With PBE+D3(BJ), we obtain for TaPtSe4 in C2/m (at 2 GPa) a density of states N(E) averaged over approximately EF ± 0.2 eV of 0.563 states/eV per atom.